First-principles data

MACE-MPA-0 (machine-learned potential) run on TiWTa2C4 (Cmmm) finished: lowest optical phonon frequency at Γ (imaginary shown as negative) = 41.74 1/cm
PBEsol run on Y2ZrZn (P4mm), on the lattice of Sc2ZrZn finished: DOS within ~0.2 eV of E_F = 1.015 states/eV per atom, Fermi-surface average of v_F = 2.809 10⁵ m/s, free-carrier plasma energy averaged over all directions = 3.792 eV, bare in-plane plasma frequency ω_p,ab = 4.046 eV, ħω_p,c = 3.222 eV, direction-averaged resistivity scaling figure of merit (ρ_0λ) = 11.88 10⁻¹⁶ Ω m²